[optB86b-vdW] SrCu2O2 [I41/amd]: calculated band gap = 1.87 eV; vs experiment: band gap = 3.3 eV (tetragonal, direct)